DFT results

Task: estimate the HSE06 result for SnGe3S4 [R-3m] (remark: doubtful: it includes the strain energy of another functional's geometry).
Answer: formation enthalpy -0.14 eV/atom